Computed values

At the hybrid DFT (HSE06) level, hafnium-site beryllium in ferroelectric orthorhombic hafnium dioxide (remark: this charge state isn't settled) shows a distance from the Be atom to its nearest neighbour, O (charge -2) of 1.55 Å and a displacement of the Be atom from the lattice site (charge -2) of 1.04 Å.
According to ωB97M-V//ωB97X-D3(BJ), gaseous RhOF2 (name: difluorooxorhodium) has an electronic energy of the quartet relative to the doublet of 0.54 eV.
According to ωB97M-V//ωB97X-D3(BJ), e + SiF(NH₂)₃ → NH₂ + SiF(NH₂)₂+ + 2e (dissociative ionization, gas phase) (remark: not checked against measurements) has a thermochemical threshold energy at 0 K of 11.18 eV.
At the HSE06-D3(BJ)//r²SCAN+rVV10 level, the etch step (*Ge)2(*GeCl)SiCl + HCl(g) → (*Ge)(*GeCl)SiCl2 + *GeH (HCl breaking the Si-Ge back bond) on Si0.5Ge0.5(100)-(2×1), with one Cl on each dimer atom (at the Si that starts bonded to Cl at 2.04, Ge at 2.38, Ge at 2.39 and Ge at 2.46 Å, whose 2.38 Å bond breaks, 1.22 nm² cell) (remark: its k-points omit Γ, so the gap may be too wide; one random arrangement of the alloy) shows a calculated gap of the thin slab with its surface states (before the step) of 1.89 eV, a highest occupied level of the slab (before the step, relative to vacuum) of -6.60 eV, a lowest unoccupied level of the slab (before the step, relative to vacuum) of -4.71 eV, a calculated gap of the thin slab with its surface states (at the transition state) of 1.92 eV and a calculated gap of the thin slab with its surface states (with the products adsorbed) of 1.98 eV.
According to ωB97X-D3(BJ), gaseous PH2(vinyl)⁺ (doublet, cation of: vinylphosphine) has a zero-point energy of 1.639 eV, a lowest harmonic wavenumber of 274 cm-1 and a highest harmonic wavenumber of 3269 cm-1.
According to ωB97M-V/SMD//B3LYP-D4 with no outer waters and a literature proton hydration energy, the aqueous equilibrium H3P2O7⁻ ⇌ H2P2O7²⁻ + H⁺ (ligand, in any protonation state: pyrophosphate) (remark: this method missed its lab check; the method's mean absolute error on like measurements is 3.0 log units) has a pKa at 25 °C of 0.5 and a standard Gibbs energy of reaction at 25 °C of 3.0 kJ/mol.
According to transition-state theory on rev-vdW-DF2//r²SCAN+rVV10, Mo(CO)6 adsorbed on a full inhibitor layer of aniline (bound by aniline + OH* → C6H6N* + H2O; 4.5 per nm²), less one molecule per cell, on amorphous Al₂O₃ with 7.2 OH/nm² (1.11 nm² supercell) (remark: not checked against measurements; one patch of a glass that a learned potential made; the slab has a lower form; with estimated vibrations) has a log10 of the rate constant of molecular desorption in s⁻¹ (150 °C) of 12.8.
According to optB88-vdW//rev-vdW-DF2, O2 adsorbed on Si-terminated C49-TiSi2(021) (axes a < c < b) (remark: the same calculation in rev-vdW-DF2 missed its lab check; some starts fell apart, so it may be short-lived) has an adsorption energy (negative if bound) of -2.88 eV and a formation energy (against H2O(g) and H2(g)) of 1.89 eV.
At the DFT (r2SCAN) level, the polar Pca2₁ phase of HfO₂ with 6.25 cat.% Si ((001) film, -3% biaxial strain, one Hf₃₀Si₂O₆₄ SQS) (remark: not checked against measurements) shows a lattice constant a of 5.139 Å, a lattice constant b of 4.847 Å and a lattice constant c of 5.145 Å.
According to hybrid DFT (HSE06), the hydrogen interstitial next to nitrogen-site carbon in β-trisilicon tetranitride [P6₃/m, No. 176] (charge -1, spin 1/2, on the N site with 3 Si at a mean 1.74 Å, about Cs symmetry, nucleus: Si with 4 N at 1.71 to 1.73 Å, 3.11 Å from the atom with the most spin, mean of 2 alike) (remark: this charge is never the stable one) has a net spin on the atom (in its Voronoi cell) of 0.023 electrons, a net s spin on the atom (in its PAW sphere) of 0.009 electrons, a net p spin on the atom (in its PAW sphere) of 0.011 electrons and a net d spin on the atom (in its PAW sphere) of 0.001 electrons.
At the HSE06 ΔSCF on r²SCAN geometries level, a Zn atom (with a share of the trapped electrons; neighbours O at 1.93, 1.95 and 2.13 Å; nearest metal In at 2.64 Å; 1.68 Å from the defect) at an O vacancy (charge 0; the missing O was bonded to 3 In and 1 Zn; nearest metals Zn at 1.7 Å, In at 2.1 Å, In at 2.1 Å, In at 2.6 Å and In at 3.5 Å) in amorphous oxide with a metal composition of In:Ga:Zn = 2:1:1 (remark: not checked against measurements; a learned potential made the glass) shows a core-level Zn 2p binding-energy shift (relative to its element's mean in the defect-free film) of -0.02 eV.
According to PBEsol ΔSCF on r²SCAN+rVV10 geometries, a Hf atom (in Cl3Hf; bonded to 3 Cl, and to 3 Ir of the surface) of the adsorbed product of the step HfCl4 → HfCl3* + Cl* on bare Ir(111) slab (adsorption density 0.98 nm⁻²) (remark: not checked against measurements; the product may have lower forms; less sure for a transition metal in a compound) has a core-level Hf 4f7/2 binding-energy shift (relative to Hf bonded to 4 Cl in gaseous HfCl4, after adding the adsorbate-free surface's work function) of -2.85 eV.
At the CCSD(T)//PBE0-D3(BJ) level, the gas-phase reaction SiMe3(NMe2) → SiHMe3 + MeN=CH2 (remark: not checked against measurements) shows a reaction enthalpy at 298 K of 144.8 kJ/mol.
At the unimolecular rate theory on PBE0-D3(BJ) level, gaseous Co(Me-amd)2 (10 Pa in 100 Pa of N2, Me-amd: N,N'-dimethylacetamidinate) (remark: the same calculation in ωB97M-V missed its lab check on main-group rates; a ground state's spin is unsure) shows a log10 of an upper bound on the total one-step unimolecular decomposition rate in s⁻¹ (100 °C) of -18.4, a log10 of an upper bound on the total one-step unimolecular decomposition rate in s⁻¹ (200 °C) of -10.4, a log10 of an upper bound on the total one-step unimolecular decomposition rate in s⁻¹ (300 °C) of -5.0, a log10 of an upper bound on the total one-step unimolecular decomposition rate in s⁻¹ (400 °C) of -1.3 and a temperature at which an upper bound on the total one-step unimolecular decomposition rate reaches 0.01 s⁻¹ of 380 °C.
According to CCSD(T)//ωB97X-D3(BJ), the gas-phase dissociative electron attachment e⁻ + SiCl3(NMe2) → SiCl2(NMe2)⁻ + Cl (remark: not checked against measurements) has a thermochemical threshold energy at 0 K of 2.44 eV.
According to ωB97M-V//ωB97X-D3(BJ), gaseous RuH(PF3) (name: hydrido(trifluorophosphine)ruthenium) has a Ru 4d share of the orbital emptied by vertical ionization of 100 % and a root-mean-square radius of the orbital emptied by vertical ionization of 1.1 Å.
At the HSE06 + Boltzmann transport with a constant mean free path level, tetragonal Os₂LuSi₂ [I4/mmm, No. 139] (DFT-r2SCAN optimised crystal structure) (remark: not checked against measurements) shows a transverse orbital magnetoresistance Δρ/ρ (averaged over three axes, with field times mean free path at 100 T nm) of 0.73 %, a transverse orbital magnetoresistance Δρ/ρ (averaged over three axes, with field times mean free path at 1000 T nm) of 20 %, a longitudinal orbital magnetoresistance Δρ/ρ (averaged over three axes, with field times mean free path at 100 T nm) of 0.28 % and a longitudinal orbital magnetoresistance Δρ/ρ (averaged over three axes, with field times mean free path at 1000 T nm) of 8.5 %.
At the transition-state theory on CCSD(T)//PBE0-D3(BJ) level, the gas-phase reaction ZrEt4 + H2S → ZrEt3(SH) + C2H6 (remark: not checked against measurements; the barrier from the reactants' complex may be much higher) shows a log10 of the rate per molecule in s⁻¹ under 100 Pa of the co-reactant (200 °C) of 0.4, a log10 of the rate per molecule in s⁻¹ under 100 Pa of the co-reactant (300 °C) of 0.6 and a log10 of the rate per molecule in s⁻¹ under 100 Pa of the co-reactant (400 °C) of 0.7.
At the optB88-vdW//rev-vdW-DF2 level, AlFI(ads) → AlI(ads) + F(ads) on Al-terminated Al₃Ti(110) (remark: this method puts whole depositions too far uphill) shows a reaction energy (each species adsorbed separately) of 0.48 eV.
At the r²SCAN + Boltzmann transport with a constant mean free path level, triclinic HgK [P1̄, No. 2] (relaxed using the r2SCAN functional, a the shortest axis and c the longest) (remark: this method missed its lab check; the bands' parts of the mean Hall coefficient nearly cancel, so unequal scattering could change even its sign; so anisotropic that a polycrystal's value can lie far from the mean) shows an apparent carrier density from the size of the mean Hall coefficient at 295 K of 2.30 ×10²² cm⁻³ and a Hall mobility at 295 K per nm of mean free path of 0.669 cm²/(V s).
At the DFT (r2SCAN) level, Cu in fcc Al at the Σ = 11 symmetric tilt boundary, GB plane (113), rotation axis [11̄0] (one solute per 0.93 nm² of boundary area) (remark: only its sign was checked against measurements) shows a Rice-Wang change in the work of separation per solute atom (negative if embrittling) (solute at its most stable site on either fracture surface) of 0.03 eV and a change in the work of separation per area (solute at its most stable site on either fracture surface) of 0.01 J/m².
According to RPBE on rescaled r²SCAN geometries, a freestanding 0.63-nm-thick (110)-oriented thin film of cubic rhodium aluminide (RhAl) [Pm3̄m, No. 221] (3 atomic planes, ordered array of 8 Cl adatoms per nm² on the upper surface) (remark: this method missed its lab check on elements' work functions) has a work function (mean of the top and bottom faces) of 4.84 eV.
At the rev-vdW-DF2 with HSE06 band edges level, substitutional selenium in t-tellurium (atoms exchanged with reservoirs of the pure elements) (remark: an unsure finite-size correction; not checked against measurements) shows a formation energy with Fermi level in mid gap of 0.04 eV and a most stable charge with Fermi level in mid gap of 0.00 e.
According to r²SCAN ΔSCF on r²SCAN+rVV10 geometries, an O atom (in C5MoO5; bonded to C) of the adsorbed product of the step Mo(CO)6 → Mo(CO)5* + CO on OH-terminated α-cristobalite SiO₂(101) bearing 4.9 single Si–OH groups per square nanometer (adsorption density 0.61 nm⁻²) (remark: its lab check passed, but had no case like this; the product may have lower forms) has a core-level O 1s binding energy (from the vacuum level of the adsorbate-free surface, calibrated to one measured line) of 538.02 eV, a core-level O 1s binding-energy shift (relative to the substrate's own line) of 0.05 eV, an initial-state part of the O 1s shift (relative to the substrate's own line) of 0.75 eV and a final-state (screening) part of the O 1s shift (relative to the substrate's own line) of -0.70 eV.
At the hybrid DFT (HSE06) level, wurtzite AlN with Mg on 25% of the cation sites and W on 8.33% of the cation sites (stress-free, one quasi-random Al32Mg12W4N48 cell) (remark: the same calculation in r2SCAN+rVV10 missed its lab check) shows an optical permittivity perpendicular to c of 4.62 and an optical permittivity along c of 4.85.
According to DFT-PBEsol, a single Cu adatom on one layer of pseudomorphic Ag on W(110) (remark: not checked against measurements; the clean slab's structure differs between functionals; the added element's arrangement is assumed) has a hopping diffusion barrier in the easiest direction of 0.322 eV and a barrier for exchange with a surface atom of 0.925 eV.
At the DFT (r2SCAN) level, a Ga atom (bonded to 4 O; 2.46 Å from the defect) at an O vacancy holding two H (charge +2; as one H on metal and a hydroxyl; the missing O was bonded to 2 In, 1 Ga and 1 Zn; nearest metals Ga at 1.9 Å, Zn at 2.1 Å, In at 2.3 Å, In at 2.5 Å and Zn at 3.3 Å) in amorphous InGaZnO₄ quenched at 3 K/ps (remark: not checked against measurements; a learned potential made the glass; without the cell's charged background, about 0.2 eV higher per unit of positive charge; with the core hole its sign may differ) shows an initial-state Ga 1s binding-energy shift (relative to its element's mean in the defect-free film) of 0.34 eV and an initial-state Ga 1s binding-energy shift (relative to the same atom without the defect) of 0.34 eV.
At the HISS + transition-state theory with r²SCAN prefactors level, an O vacancy holding two H in amorphous In-Ga oxide (In:Ga = 1:1) (mean over sites) (remark: a learned potential made the glass; not checked against measurements; a larger cell would probably lower r2SCAN's barrier at some sites) shows a log10 of the lowest-barrier hop's rate per second (charge 0, from two H on metals to H2, at 100 °C) of -9.3, a log10 of the lowest-barrier hop's rate per second (charge 0, from two H on metals to H2, at 250 °C) of -2.8 and a log10 of the lowest-barrier hop's rate per second (charge 0, from two H on metals to H2, at 400 °C) of 0.9.
At the RPBE//rev-vdW-DF2 level, Al(CH₃)₂Cl(ads) → Al(CH₃)₂(ads) + Cl(ads) on the Mo(111) surface shows an activation barrier from the adsorbed reactant of 0.34 eV and an energy of the transition state relative to the gas-phase reactant of -1.76 eV.
At the rev-vdW-DF2 level, O* on Ru(101̄5) with 8.9 pre-adsorbed O* per nm² (surface cell area 1.35 nm²) (remark: the layer rearranges into a higher form than its reference, and a lower one may exist; the search may have missed a lower arrangement of the layer) shows a shortest bond from adsorbate O to surface Ru of 1.97 Å.
At the ωB97M-V//ωB97X-D3(BJ) level, the gas-phase dissociation ZrCpCl2⁺ → ZrCpCl + Cl⁺ (remark: not checked against measurements) shows a dissociation energy at 0 K of 11.25 eV.
According to r²SCAN+rVV10, the etch step (*Ge)2(*GeF)GeF + HF(g) → (*Ge)2GeF2 + *GeHF (HF breaking the Ge-Ge dimer bond) on F-terminated Ge(100)-(2×1) (one F per dimer atom) (1.28 nm² surface cell) has a zero-point correction to the activation barrier (from the adsorbed state) of -0.05 eV, a zero-point correction to the transition-state energy (relative to the separated reactants) of 0.02 eV, a zero-point correction to the adsorption energy before reaction of 0.07 eV and a zero-point correction to the reaction energy (from the separated reactants to the product) of 0.01 eV.